- TaSiC₂ (Cm), (010) face, film thickness 8.1 Å: HSE06 hybrid DFT workfunction 3.90 eV
- Sc₄Pt₃Ga (R3̄m), (112̄0) face, film thickness 11.6 Å: r2SCAN meta-GGA workfunction 3.76 eV
- Nb₂PdSi₂ (P4/mbm), (100) face, film thickness 12.8 Å: DFT (PBEsol) workfunction 3.89 eV
- Ag4Al5 (P-1), (010) surface, 8.5 Å film: r2SCAN meta-GGA workfunction 4.20 eV
- Y₃CuAl₃Si₂ (P6̄2m), (101̄0) face, film thickness 11.9 Å: HISS workfunction 2.94 eV
- ScNbC₂ (P6₃/mmc), (112̄0) face, film thickness 8.0 Å: HSE06 hybrid DFT workfunction 3.47 eV
- La₂CrGa₆ (Fm3̄m), (110) face, film thickness 6.3 Å: r2SCAN meta-GGA (remark: not the ground state) workfunction 3.95 eV
- SrMg₂Ag₄, slab model of the (100) surface, ≈11-Å-thick layer with the outermost Ag substituted by Au, indices in the ordered crystal's lattice basis: HSE06 hybrid DFT workfunction 4.13 eV
- Sr₂Ag₂Ga (C2/c), (010) face, film thickness 12.1 Å: optB88-vdW workfunction 2.10 eV
- V₅Se₄ (I4/m), (101) face, film thickness 9.2 Å: HSE06 hybrid DFT (remark: doubtful: the cells may differ in a second way, such as a distortion that only some of them made, so their differences needn't come from the stated change) workfunction 4.34 eV
- Mg₂Pd₃Zn (P4/mmm), (110) face, film thickness 6.3 Å: DFT (PBEsol) workfunction 4.21 eV
- Mg₃Pd₄Al₂ (P3̄m1), (101̄1) face, film thickness 10.3 Å: DFT (PBEsol) workfunction 4.00 eV